First-principles data

Calculations on Ni2PdF8 (C2/m) (at 300 K) with r2SCAN+U yield a lattice thermal conductivity of 5.3 W/(m K), an isotopically pure lattice thermal conductivity of 5.3 W/(m K), a lattice thermal conductivity in 100 nm grains of 3.6 W/(m K), a lattice thermal diffusivity of 1.8 mm²/s, an isochoric heat capacity of 2.94 MJ/(m³ K) and a heat capacity weighted anharmonic linewidth percent of frequency of 3.2.
With r2SCAN, we obtain for Ba3Lu4O9 (R3) (at 300 K) a lattice thermal conductivity of 1.6 W/(m K), an isotopically pure lattice thermal conductivity of 1.6 W/(m K), a lattice thermal conductivity in 100 nm grains of 1.4 W/(m K), a lattice thermal diffusivity of 0.74 mm²/s, an isochoric heat capacity of 2.20 MJ/(m³ K) and a heat capacity weighted anharmonic linewidth percent of frequency of 5.5.
With r2SCAN+rVV10, we obtain for CdGa4Sb4S (R3m) (at 600 K) a lattice thermal conductivity of 5.4 W/(m K), an isotopically pure lattice thermal conductivity of 5.4 W/(m K), a lattice thermal conductivity in 100 nm grains of 3.0 W/(m K), a lattice thermal diffusivity of 3.6 mm²/s, an isochoric heat capacity of 1.47 MJ/(m³ K) and a heat capacity weighted anharmonic linewidth percent of frequency of 2.1.
With r2SCAN+rVV10, we obtain for ZnIn2TeS3 (P2/m) (at 300 K) a lattice thermal conductivity (a) of 5.2 W/(m K), a lattice thermal conductivity (b) of 6.2 W/(m K) and a lattice thermal conductivity (c) of 1.6 W/(m K).
Calculations on Ru2TiGe (Fm-3m) (at 600 K) with r2SCAN yield a lattice thermal conductivity of 13 W/(m K), an isotopically pure lattice thermal conductivity of 14 W/(m K), a lattice thermal conductivity in 100 nm grains of 11 W/(m K), a lattice thermal diffusivity of 4.4 mm²/s, an isochoric heat capacity of 2.94 MJ/(m³ K) and a heat capacity weighted anharmonic linewidth percent of frequency of 0.66.
With r2SCAN, we obtain for MgZn2S3 (Imm2) (at 600 K) a lattice thermal conductivity of 7.6 W/(m K), an isotopically pure lattice thermal conductivity of 7.7 W/(m K), a lattice thermal conductivity in 100 nm grains of 4.0 W/(m K), a lattice thermal diffusivity of 3.9 mm²/s, an isochoric heat capacity of 1.95 MJ/(m³ K) and a heat capacity weighted anharmonic linewidth percent of frequency of 3.3.
Calculations on AgScTe2 (P-3m1) (at 300 K) with r2SCAN+rVV10 yield a lattice thermal conductivity of 1.0 W/(m K), an isotopically pure lattice thermal conductivity of 1.0 W/(m K), a lattice thermal conductivity in 100 nm grains of 0.82 W/(m K), a lattice thermal diffusivity of 0.65 mm²/s, an isochoric heat capacity of 1.55 MJ/(m³ K) and a heat capacity weighted anharmonic linewidth percent of frequency of 7.1.
With r2SCAN, we obtain for InAl2N3 (Cc) (at 600 K) a lattice thermal conductivity of 23 W/(m K), an isotopically pure lattice thermal conductivity of 23 W/(m K), a lattice thermal conductivity in 100 nm grains of 11 W/(m K), a lattice thermal diffusivity of 7.5 mm²/s, an isochoric heat capacity of 3.09 MJ/(m³ K) and a heat capacity weighted anharmonic linewidth percent of frequency of 0.79.
Calculations on CuTaS3 (Pnma) (at 300 K) with r2SCAN yield a lattice thermal conductivity (a) of 3.8 W/(m K), a lattice thermal conductivity (b) of 15 W/(m K) and a lattice thermal conductivity (c) of 4.0 W/(m K).
Calculations on Ga2SiO4F2 (Pnma) (at 300 K) with r2SCAN yield a lattice thermal conductivity (a) of 13 W/(m K), a lattice thermal conductivity (b) of 11 W/(m K) and a lattice thermal conductivity (c) of 12 W/(m K).
Calculations on Li2MnSnS4 (Pna21) (at 300 K) with r2SCAN yield a lattice thermal conductivity of 5.8 W/(m K), an isotopically pure lattice thermal conductivity of 6.0 W/(m K), a lattice thermal conductivity in 100 nm grains of 3.0 W/(m K), a lattice thermal diffusivity of 3.5 mm²/s, an isochoric heat capacity of 1.66 MJ/(m³ K) and a heat capacity weighted anharmonic linewidth percent of frequency of 1.2.
With r2SCAN, we obtain for Ba2CaC6O6N6 (R-3) (at 600 K) a lattice thermal conductivity (a) of 1.6 W/(m K), a lattice thermal conductivity (b) of 1.6 W/(m K) and a lattice thermal conductivity (c) of 1.2 W/(m K).
With r2SCAN, we obtain for FeZr2S4 (Cm) (at 300 K) a lattice thermal conductivity (a) of 8.9 W/(m K), a lattice thermal conductivity (b) of 14 W/(m K) and a lattice thermal conductivity (c) of 11 W/(m K).
Calculations on EuTiO3Cl (C2/m) (at 600 K) with r2SCAN yield a lattice thermal conductivity of 2.0 W/(m K), an isotopically pure lattice thermal conductivity of 2.0 W/(m K), a lattice thermal conductivity in 100 nm grains of 1.8 W/(m K), a lattice thermal diffusivity of 0.80 mm²/s, an isochoric heat capacity of 2.53 MJ/(m³ K) and a heat capacity weighted anharmonic linewidth percent of frequency of 6.9.
Calculations on BaSiN2 (Cmce) (at 300 K) with r2SCAN yield a lattice thermal conductivity (a) of 10 W/(m K), a lattice thermal conductivity (b) of 3.8 W/(m K) and a lattice thermal conductivity (c) of 9.1 W/(m K).
Calculations on Ba3ThSe7 (Imm2) (at 600 K) with r2SCAN+rVV10 yield a lattice thermal conductivity (a) of 0.92 W/(m K), a lattice thermal conductivity (b) of 0.80 W/(m K) and a lattice thermal conductivity (c) of 0.71 W/(m K).